First-principles data

WC predicts that L10 AgAu [P4/mmm] has an average volume per atom of 16.9 Å3/atom.
Experimentally, unstrained Cu3Au (Pm-3m) has a band gap of 0 eV (a metal, no gap). DFT (PBE) predicts that auricupride (Cu3Au) (ε_biax = +1.6% in the (001) plane) has a computed band gap of 0.00 eV.